## ZnHgIn8Sb8Se2 [Cm]
PET-OMat-S+D3(BJ) (machine-learned potential) results
remark: doubtful
HgIn4Sb4Se–ZnIn4Sb4Se mixing energy (R3m endmembers as reference): -4.162 meV per atom